DFT results

We ran HISS on amorphous gallium zinc oxide (Ga:Zn = 1:5 in atomic ratio) with interstitial hydrogen (averaged over samples, Fermi level at E_C, chemical potential from ½H2) (remark: a learned potential made the glass; the activation energy is too high, to judge by measurements) and found that its ΔE_f(min) + ΔE_m(long-range) for charge state +1 is 0.83 eV.